Computed values

surface obtained by adding 3.6 H atoms per nm² to bare Mo(110), recoil ejection of Mo from the surface, kick along the outward normal to the Mo atom, which has 10 Mo-Mo and 1 Mo-H bonds to the surface and lies 1.07 Å below the highest atom, 0.84 nm² cell at 0 K by r2SCAN molecular dynamics (remark: not checked against measurements) → outward kinetic energy left to the Mo once it has escaped (estimated after a recoil of 8.206 eV) 0.34 eV, outward kinetic energy left to the Mo once it has escaped (estimated after a recoil of 10.79 eV) 2.99 eV